DFT results

| Compound | Space group | Method | Energy of formation [eV per atom] | observed |
|---|---|---|---|---|
| Ti$_{6}$PdIn | #200 | r²SCAN | -0.25 | - |
| AlGeTe | #166 | r²SCAN | -0.35 | - |
| Na$_{3}$Ba$_{2}$Cu$_{2}$ | #166 | rev-vdW-DF2 | -0.03 | - |
| pyrochlore Y2Hf2O7 | Fd-3m | PBE0 | -3.69 | - |
| Sc2Rh5ZnB2 | P4/mbm | r²SCAN | -0.89 | - |
| CaRu2P2 | I4/mmm | r2SCAN+rVV10 | -1.03 | - |
| In$_{4}$Te$_{3}$Se | #13 | r2SCAN+rVV10 | -0.42 | - |
| Tl2S | P31m | vdW-DF-cx | -0.33 | Tl2S (R-3): formation enthalpy = -22.7 kcal/mol (298 K) |
| Pr6P5 | C2/m | r²SCAN | -1.62 | - |
| Rb$_{2}$Sb$_{4}$S$_{7}$ | #14 | r2SCAN+rVV10 | -0.66 | - |
| Mg$_{2}$Si$_{2}$AsP$_{3}$ | #5 | r2SCANh | -0.51 | - |
| Y$_{2}$Mo$_{3}$Ge$_{4}$ | #62 | r²SCAN | -0.57 | - |
| CdAsP | #24 | r2SCAN+rVV10 | -0.13 | - |
| Li$_{4}$NiSi$_{2}$O$_{7}$ | #9 | r2SCAN+U | -2.55 | - |
| Sb$_{8}$Se$_{3}$S$_{9}$ | #2 | HSE06+D3 | -0.29 | - |
| Hf$_{2}$CdN | #194 | r²SCAN | -1.02 | - |
| Cs2TeO3 | P321 | r2SCAN+rVV10 | -1.67 | - |
| La4GeTe3 | Cmmm | GGA-PBEsol | -1.46 | - |
| Hf$_{2}$Ti$_{3}$C$_{4}$ | #12 | r²SCAN | -0.97 | - |
| InAl$_{3}$N$_{4}$ | #8 | r²SCAN | -1.16 | - |
| Hf$_{2}$Ti$_{2}$C$_{3}$ | #12 | r²SCAN | -0.96 | - |
| Cu$_{3}$ScS$_{3}$ | #148 | r²SCAN | -0.94 | - |
| Y$_{2}$Ni$_{3}$Si$_{5}$ | #72 | r²SCAN | -0.81 | - |
| CaLaMgTaO$_{6}$ | #7 | r2SCANh | -3.42 | - |